First-principles data

Crystal & System & Theory & Remark & Result \\
\hline
pristine Ru(0001) & reaction HfCl4 → HfCl3* + Cl* at a full inhibitor layer of trichloro(propyl)silane (bound by Si(nPr)Cl3 → SiC3H7Cl* + 2 Cl*; 1.3 per nm²), supercell area 1.57 nm², p$_{gas}$ = 10 Pa & transition-state theory on rev-vdW-DF2//r2SCAN+rVV10 & not checked against measurements; a higher saddle may lie on the way; the inhibitors move aside, over an unknown barrier; with estimated vibrations & Arrhenius activation energy of the reaction from the adsorbed state (250 °C) 0.36 eV; log10 of the rate constant of the reaction from the adsorbed state in s⁻¹ (250 °C) 9.7; log10 of the reverse rate constant in s⁻¹ (250 °C) 5.5; log10 of the forward rate per site in s⁻¹, ignoring the reverse reaction (250 °C) 4.1 \\
OH-terminated amorphous SiO$_2$ (4.1 OH nm⁻²) & reaction O-H* + MoO2Cl2 → O-MoO2Cl* + HCl at a full inhibitor layer of tris(dimethylamino)(methyl)silane (bound by SiMe(NMe2)3 + H* → SiC5H15N2* + C2H7N; 1.4 per nm²), supercell area 1.45 nm², p$_{gas}$ = 10 Pa & transition-state theory on optB88-vdW//r2SCAN+rVV10 & not checked against measurements; one patch of a glass that a learned potential made; the slab has a lower form; with estimated vibrations & Arrhenius activation energy of the reaction from the adsorbed state (400 °C) 0.70 eV; log10 of the rate constant of the reaction from the adsorbed state in s⁻¹ (400 °C) 8.0; log10 of the reverse rate constant in s⁻¹ (400 °C) 12.2; log10 of the reaction probability per collision (400 °C) -5.0 \\